Computed values

* HgRaTeS (Cmc2$_1$, #36): r²SCAN calculated Kane energy E$_P$ of the lowest direct interband transition 1.85 eV, calculated absorption onset relative to the band gap 0.11 eV
* SrAlSiH (P-3m1): r2SCAN+D3 calculated Kane energy E$_P$ of the lowest direct interband transition 1.38 eV
* CuNaS (P$\bar{6}$m2, #187): r2SCAN+rVV10 calculated Kane energy E$_P$ of the lowest direct interband transition 3.16 eV
* zircon-type LuVO4 (I41/amd): r²SCAN calculated Kane energy E$_P$ of the lowest direct interband transition 0.00 eV
* AuCsSe (Cmcm, #63): r²SCAN calculated Kane energy E$_P$ of the lowest direct interband transition 0.06 eV
* InGa3Se4 (R3m), gap: HSE06, wavelength: 589, thickness: 500: r2SCAN+rVV10 calculated Kane energy E$_P$ of the lowest direct interband transition 2.73 eV
* B$_2$CN$_2$ (Cm, #8): r2SCAN+rVV10 calculated Kane energy E$_P$ of the lowest direct interband transition 2.25 eV
* CdRbSb (P$\bar{6}$m2, #187): r2SCAN+rVV10 calculated Kane energy E$_P$ of the lowest direct interband transition 10.76 eV
* Ge$_2$ON$_2$ (Cmc2$_1$, #36): r²SCAN calculated Kane energy E$_P$ of the lowest direct interband transition 1.20 eV
* PbHg2Br3Cl3 (R3), gap: HSE06, wavelength: 589, thickness: 500: r2SCAN+rVV10 calculated Kane energy E$_P$ of the lowest direct interband transition 0.22 eV
* Sr$_4$BaO$_5$ (I4/mmm, #139): r2SCAN+rVV10 calculated Kane energy E$_P$ of the lowest direct interband transition 0.02 eV
* TaK$_4$Se$_4$F (P$\bar{4}$3m, #215): r²SCAN calculated Kane energy E$_P$ of the lowest direct interband transition 1.27 eV
* SbAsP$_2$ (Cm, #8): r2SCAN+rVV10 calculated Kane energy E$_P$ of the lowest direct interband transition 1.05 eV
* KB2PO6 (Cc), gap: HSE06, wavelength: 250, thickness: 500: r2SCAN+rVV10 calculated Kane energy E$_P$ of the lowest direct interband transition 0.11 eV
* GaSi$_2$P (R3m, #160): r²SCAN calculated Kane energy E$_P$ of the lowest direct interband transition 0.17 eV
* Hg$_2$Sb$_4$O$_5$Br$_4$ (C2/c, #15): r²SCAN calculated Kane energy E$_P$ of the lowest direct interband transition 1.17 eV
* Nb$_2$Sn$_2$O$_7$ (I4$_1$, #80): r²SCAN calculated Kane energy E$_P$ of the lowest direct interband transition 0.60 eV
* Ti$_2$ZnCaO$_6$ (P4$_2$/nmc, #137): r²SCAN calculated Kane energy E$_P$ of the lowest direct interband transition 0.00 eV
* AuYBaTe$_3$ (Cmcm, #63), gap: HSE06, wavelength: 589, thickness: 500: r²SCAN calculated Kane energy E$_P$ of the lowest direct interband transition 0.20 eV
* α-GeTe (R3m, #160): r2SCAN+rVV10 calculated Kane energy E$_P$ of the lowest direct interband transition 4.39 eV, calculated absorption onset relative to the band gap 0.24 eV
* antiperovskite Ag$_3$SBr: r2SCAN+rVV10 calculated Kane energy E$_P$ of the lowest direct interband transition 0.24 eV
* AgGaTe2 (I-42d), gap: HSE06, wavelength: 589, thickness: 500: r2SCAN+rVV10 calculated Kane energy E$_P$ of the lowest direct interband transition 3.41 eV
* BaSi2Se5 (Pnma): r2SCAN+rVV10 calculated Kane energy E$_P$ of the lowest direct interband transition 0.00 eV
* B$_3$P$_4$N$_3$Se$_2$ (P3, #143): r²SCAN calculated Kane energy E$_P$ of the lowest direct interband transition 0.02 eV
* GaSrSbO (R3m, #160): r²SCAN calculated Kane energy E$_P$ of the lowest direct interband transition 13.79 eV, calculated absorption onset relative to the band gap 0.10 eV
* SiTe (Cmc21): r2SCAN+rVV10 calculated Kane energy E$_P$ of the lowest direct interband transition 0.31 eV
* Rb6(TeO3)TeF2 (Cm): r²SCAN calculated Kane energy E$_P$ of the lowest direct interband transition 0.38 eV
* scrutinyite-type SnO$_2$, gap: HSE06, wavelength: 589, thickness: 500: r²SCAN calculated Kane energy E$_P$ of the lowest direct interband transition 0.65 eV
* SnNa$_2$O$_2$ (Pbca, #61): r2SCAN+rVV10 calculated Kane energy E$_P$ of the lowest direct interband transition 0.00 eV
* SnK$_2$O$_2$ (P2$_1$2$_1$2$_1$, #19): r2SCAN+rVV10 calculated Kane energy E$_P$ of the lowest direct interband transition 1.64 eV
* AgLuS$_2$ (Pnma, #62): r²SCAN calculated Kane energy E$_P$ of the lowest direct interband transition 1.18 eV
* BiSCl (P3m1, #156): r2SCAN+rVV10 calculated Kane energy E$_P$ of the lowest direct interband transition 0.38 eV, calculated absorption onset relative to the band gap 0.13 eV